DFT results

compound	case	functional	remark	result
adsorbed NH on Si-terminated IrSi(011), with lattice axes ordered b < a < c	cell cross-section 1.57 nm^2	rev-vdW-DF2	not checked against measurements; lies above a mixture of thinner and denser layers in rev-vdW-DF2	adsorbate formation energy averaged over the layer, 2.5 nm⁻², with chemical potentials set by NH<sub>3</sub>(g) and H<sub>2</sub>(g) 0.42 eV; adsorbate formation energy averaged over the layer, 5.1 nm⁻², with chemical potentials set by NH<sub>3</sub>(g) and H<sub>2</sub>(g) 0.36 eV; adsorbate formation energy averaged over the layer, 7.6 nm⁻², with chemical potentials set by NH<sub>3</sub>(g) and H<sub>2</sub>(g) 0.31 eV
bare Co(0001)	band of the symmetric C-H stretch of CH2 bonded to C and S (one mode per cell) at the reacting site after the step EtSH → SEt* + H* (EtSH dissociates at a bond to H), 0.8 nm² cell	r²SCAN+rVV10	such values missed their lab check in r2SCAN+rVV10; the product may have lower forms	harmonic normal-mode frequency 3043 cm-1; Morse-estimated fundamental ν<sub>01</sub> 2911 cm-1; harmonic frequency with H replaced by D 2210 cm-1
O vacancy holding two H in amorphous In-Ga-Zn oxide (In:Ga:Zn = 1:4:1)	-	DFT (r2SCAN)	a learned potential made the glass; not checked against measurements; the RPA puts such levels lower in energy	site-to-site variation (standard deviation) of the +2/0 defect level 0.34 eV; SD of the (+2/0) CTL over sites, with any downhill hop taken in both charge states 0.28 eV
dication [La(C<sub>5</sub>H<sub>7</sub>O<sub>2</sub>)(H<sub>2</sub>O)<sub>7</sub>]²⁺ in water	tricapped trigonal prismatic, singlet, ligand bound by 2 carbonyl O; ligand, in any protonation state: acetylacetonate	B3LYP-D4/C-PCM with no outer waters	-	highest vibrational wavenumber in the harmonic approximation 3845 cm-1
gas-phase dissociation LaCl2(OMe) → LaCl2 + OCH3	-	CCSD(T)//ωB97X-D3(BJ)	not checked against measurements	bond dissociation energy at 0 K 5.08 eV
the gas-phase reaction AlMe2(NHEt) → AlHMe2 + HN=CHMe	-	transition-state theory on ωB97M-V//PBE0-D3(BJ)	not checked against measurements; the saddle lies below the separated products	log10[k∞(200 °C)/s⁻¹] -3.9; log10[k∞(300 °C)/s⁻¹] -0.9; log10[k∞(400 °C)/s⁻¹] 1.2
amorphous InGaZnO<sub>4</sub> with a low mass density of 4.75 g cm⁻³	O atom (bonded to 2 In and 1 Ga; 2.76 Å from the defect) at an O vacancy holding one H (charge -1; as H on metal; the missing O was bonded to 1 In, 1 Ga and 1 Zn; nearest metals In at 2.0 Å, Zn at 2.0 Å, Ga at 2.0 Å, Ga at 3.0 Å and Zn at 3.7 Å)	DFT (r2SCAN)	not checked against measurements; a learned potential made the glass; it may ionize in a larger cell; metals trap two of the electrons, and in HSE06 such forms are almost never as stable as charge +1; without the cell's charged background, about 0.2 eV higher per unit of positive charge; with the core hole its sign may differ	O 1s binding energy shift in the initial-state approximation, relative to the O mean in the pristine film -0.42 eV; initial-state O 1s core-level binding energy shift relative to the same atom in the defect-free structure -0.26 eV
bare InP(110)	O atom (bonded to C, and to In of the surface; accepting an H bond from O) of intact adsorbed acetylacetone (enol), coverage 0.68 per nm²	HSE06 ΔSCF on r²SCAN+rVV10 geometries	not checked against measurements; less sure, as electrons probably drifted into a level that the hole pulls down	O 1s BE shift (ref. C-bonded O in Hacac gas) 0.02 eV
bare tetragonal W2N(001), of the β-Mo2N type	reaction MoO2Cl2 → MoO2Cl* + Cl*, simulation cell cross-section 1.46 nm²	r²SCAN+rVV10	the slab has a lower form	Bader partial charge on the reacting Mo atom in the transition-state structure 1.40 e; Bader partial charge on the reacting Cl atom in the transition-state structure -0.65 e
SiH<sub>4</sub> on a-SiO<sub>2</sub> with 4.1 F per nm²	not dissociated, surface concentration 0.69E14 cm-2	r²SCAN+rVV10	not checked against measurements; one small patch, and a learned potential made the glass; the surface is metastable, as it has a lower form	adsorption energy (negative if bound) -0.27 eV
amorphous Ga-Zn oxide (Ga:Zn = 5:1)	O atom (bonded to 4 Ga at 1.89 to 2.10 Å), defect-free, quenched sample 2	DFT (r2SCAN)	such values missed their lab check; a learned potential made the glass	C_Q (e²qQ/h) of ¹⁷O 3.06 MHz; EFG asymmetry parameter η 0.30
elementary step CH<sub>3</sub>CHC* + * → CH<sub>2</sub>CHC* + H* on Mo<sub>3</sub>Si(110) with Si termination	-	harmonic transition-state theory on rev-vdW-DF2	this method missed its lab check on barriers	log10 of the forward rate constant in s⁻¹ at 200 °C 2.8; log10 of the forward rate constant in s⁻¹ at 300 °C 4.6; log10 of the forward rate constant in s⁻¹ at 400 °C 5.8; 300 °C reverse rate constant per site at unit coverages, log10(k/s⁻¹) 6.9